First-principles data

- diffusion of Cu along the Σ9 (221)[1-10] symmetric tilt grain boundary of fcc Al: RPBE (remark: the same calculation in r2SCAN missed its lab check) solute segregation energy from the preferred site in bulk aluminum (negative for binding) -0.27 eV